First-principles data

Formula  Space group  System  Theory  Remark  Result
cubic Ba₂TbSbO₆  Fm3̄m  -  HSE06  -  largest spin moment on one atom 5.882 μB
hexagonal ScAgGa  P6̄m2  neutral v_{Sc} center, cell size N_atoms = 36  HSE06  -  density of states within about 0.4 eV of the Fermi level 0.405 states/eV per atom
TiNbGe  I4/mmm  (100) surface, 11.2 Å film  vdW-DF2  doubtful: it includes the strain energy of another functional's geometry  surface energy 1.65 J/m2
tetragonal TaMo₂MnRu₂  I4/mmm  -  MACE-MPA-0 (machine-learned potential)  doubtful: the cell and its end members may not have kept one structure  energy of mixing from Ta3MnRu2 and Mo3MnRu2 in the P4/mmm structure 34.59 meV/atom